DFT results

hydroxylated m-HfO<sub>2</sub>(-111) with 2.3 terminal and 2.3 bridging OH groups per nm², band of the O-H stretch of hydrogen-bonded OH bonded to two Hf (one mode per cell) at the reacting site after the step O-H* + SiH3(NSi2H6) → O-SiH3* + disilazane, cell area 1.3 nm² / rev-vdW-DF2 (remark: not checked against measurements; the product may have lower forms) / out-of-plane IR intensity per cell: 28 km/mol
bare Cu(111), C atom (bonded to 3 H and C) of intact adsorbed RuCpEt(CO)2, coverage 1.14 per nm² / r2SCAN ΔSCF on r2SCAN+rVV10 geometries (remark: not checked against measurements) / core-level C 1s binding-energy shift (relative to C bonded to 3 H and C in gaseous RuCpEt(CO)2, after adding the adsorbate-free surface's work function): -0.93 eV / initial-state part of the C 1s shift (relative to C bonded to 3 H and C in gaseous RuCpEt(CO)2, after adding the adsorbate-free surface's work function): 1.13 eV / final-state (screening) part of the C 1s shift (relative to C bonded to 3 H and C in gaseous RuCpEt(CO)2, after adding the adsorbate-free surface's work function): -2.06 eV